Simulation summary

Formula  Theory  Energy from the start [eV]
GaN: GaN with 1 C, 1 O and 1 H added, and 2 Ga and 1 N removed, structure 46d2ba  Ours   (PBEsol)  -0.49
SiO2: α-quartz with 2 B and 3 O added, in charge state −2, structure 186583  r2SCAN  -1.63
ZrO2: monoclinic ZrO2 with 2 Cl and 1 F added, and 2 O removed, in charge state +1, structure a2a644  Ours   (PBEsol)  -0.24
structure no. 279567 of silicon after addition of 1 boron and 1 phosphorus and removal of 4 silicon atom(s)  Ours   (PBEsol)  -0.23
Cu: the Cu(111) surface with 1 Cl, 2 O and 1 H added, structure b113ee  Ours   (PBEsol)  -0.80
HfO2: polar orthorhombic HfO2 with 1 F, 1 Si and 1 H added, and 1 Hf removed, in charge state +2, structure 0471e5  Ours   (PBEsol)  -0.72
Ge: germanium with 2 N and 1 Si added, in charge state +2, structure 5957a9  Ours   (PBEsol)  -3.31
In2O3: In2O3 with 3 O removed, in charge state +2, structure 6ba295  Ours   (PBEsol)  -0.06
Al2O3: α-Al2O3 with 1 Cl and 1 N added, and 3 O removed, structure 199462  Ours   (PBEsol)  0.09
GaAs: the GaAs(110) surface with 1 O, 1 S and 2 H added, structure de0654  Ours   (PBEsol)  0.01
AlN: AlN with 1 O and 2 Si added, and 2 Al removed, in charge state −2, structure d96a2b  Ours   (PBEsol)  -0.76
BN: monolayer hexagonal BN with 2 C and 1 Si added, and 1 B and 1 N removed, structure ea4d3d  Ours   (PBEsol)  -0.94
WS2: monolayer WS2 with 3 S removed, structure 4a26b2  Ours   (PBEsol)  -0.29
SiC: 4H-SiC with 1 Al and 3 C added, and 3 Si removed, structure ab6eff  Ours   (PBEsol)  -1.35
CdTe: CdTe with 1 In and 1 P added, and 1 Cd and 2 Te removed, in charge state −2, structure 083f0c  Ours   (PBEsol)  0.00
Ru: the Ru(0001) surface with 1 C and 3 O added, structure 015be8  Ours   (PBEsol)  0.15
InSe: monolayer InSe with 3 S added and 1 Se removed, structure 7a15b4  r2SCAN  -2.53